A vacancy–carbon defect pair (V_Si–C_Si) in diamond cubic silicon [Fd-3m] (charge -1, spin 1/2, about Cs symmetry, nucleus: Si with 3 Si at 2.37 to 2.49 Å, 3.66 Å from the atom with the most spin, mean of 2 alike) was studied in HSE (remark: the isotropic part lacks core polarization), where its isotropic HFCC of ²⁹Si equals -31.8 MHz and its A_dip(²⁹Si) (A∥ = A_iso + 2A_dip) equals -2.01 MHz.